DFT results

cubic ScNiAs [F4̄3m] (-1% biaxial strain in the (001) plane) was studied in AM05, where its energy relative to the unstrained cell equals 2.545 meV/atom and its mean in-plane stress, positive in tension equals -2.598 GPa.
Within MACE-MPA-0 (machine-learned potential), tetragonal GdCuOSe [P4/nmm] (+0.75% uniaxial strain along [100]) is found to have an energy relative to the unstrained cell of 0.377 meV/atom and a uniaxial stress, positive in tension of 0.940 GPa.
tetragonal Sc₂AlN₃ [I4/mmm] (+1.5% uniaxial strain along [001]) was studied in GAM, where its energy relative to the unstrained cell equals 1.661 meV/atom and its uniaxial stress, positive in tension equals 3.480 GPa.
Within r2SCAN meta-GGA, rhombohedral In₅Ga₂Sb₃As₄ [R3m] (-3.6% uniaxial strain along [0001], other dimensions held) is found to have an energy relative to the unstrained cell of 13.13 meV/atom and a uniaxial stress, positive in tension of -4.020 GPa.